orthorhombic ZnMnO$_{2}$ [Pmc2$_{1}$] by r²SCAN => calculated density 5.11 g/cm³, energy relative to competing phases 17 meV per atom, crystal binding energy relative to isolated atoms 4.35 eV/atom
P2$_{1}$2$_{1}$2$_{1}$ Ag$_{2}$GeO$_{3}$(011)/P$\bar{4}$m2 CdZnTe$_{2}$(100) [zincblende (110)] by r2SCAN+rVV10 with HSE06 band edges => valence-band edge of the film above that of the substrate -0.751 eV, conduction-band edge of the film above that of the substrate -1.04 eV
Fm$\bar{3}$m LiF(100)/I$\bar{4}$2m Cu$_{2}$ZnGeSe$_{4}$(001) by r2SCAN+rVV10 with HSE06 band edges => valence-band edge of the film above that of the substrate -4.81 eV, conduction-band edge of the film above that of the substrate 6.25 eV
β-Al$_{0.25}$In$_{0.25}$Ga$_{1.5}$O$_{3}$/β-Al$_{1.5}$In$_{0.25}$Ga$_{0.25}$O$_{3}$ on β-Ga$_{2}$O$_{3}$(001) by a dielectric-dependent hybrid with spin–orbit coupling => conduction-band edge of the second layer above that of the first layer 0.859 eV, calculated band gap E$_{g}$ of the first layer 5.04 eV, calculated band gap E$_{g}$ of the second layer 6.21 eV
Al$_{0.8125}$Ga$_{0.1875}$As/MgS on GaAs(110) by HSE06 with spin–orbit coupling => valence-band edge of the first layer above that of the second layer 2.44 eV, calculated band gap E$_{g}$ of the first layer 1.96 eV, calculated band gap E$_{g}$ of the second layer 4.53 eV
Pm$\bar{3}$m PrB$_{6}$(111) on top of P$\bar{3}$m1 La$_{2}$O$_{3}$(0001) by r2SCAN+rVV10 => minimum interfacial distance 1.51 Å, interfacial dipole shift 1.15 eV
NiAl3 [Pnma] by GGA-PBEsol => formation energy -0.42 eV/atom [observed: formation enthalpy -36 kcal/mol (orthorhombic, 298 K)]
hexagonal Sc$_{2}$InO [P6$_{3}$/mmc] by r²SCAN => volume per atom 16.8 Å^3/atom
LuB3 [Amm2] by r²SCAN => volume per atom 10.4 Å^3/atom
BN [F-43m], partner: Ag(001) by GGA-PBEsol => work of adhesion to Ag(001) (PBEsol) 0.28 J/m2
BaCuSi2BS7 [P31] by r²SCAN => modulus of rigidity 29 GPa, elastic modulus 74 GPa
Fm$\bar{3}$m NaBr(100)/P6$_{3}$/mmc InSe(0001) by r2SCAN+rVV10 with HSE06 band edges => valence-band edge of the film above that of the substrate -1.15 eV, conduction-band edge of the film above that of the substrate 3.07 eV
hexagonal W$_{6}$RuC$_{7}$ [P$\bar{6}$] by r²SCAN => r2SCAN work of adhesion to Ni(001) 4.02 J/m2
Pm$\bar{3}$m RuAl(100) on top of Pnma SrSnO$_{3}$(010) by r2SCAN+rVV10 (remark: this method failed a lab check: work of separation) => work of separation 2.91 J/m2
Fm-3m SrF2(110) on Pnma SrV2O6(001) by r2SCAN+rVV10 => work of separation 0.562 J/m2, minimum interfacial distance 2.43 Å, interfacial dipole shift -1.31 eV
Fm$\bar{3}$m LiCl(100) on top of Fm$\bar{3}$m PbSe(110) by r2SCAN+rVV10 => work of separation 0.277 J/m2, minimum interfacial distance 2.85 Å, interfacial dipole shift 0.166 eV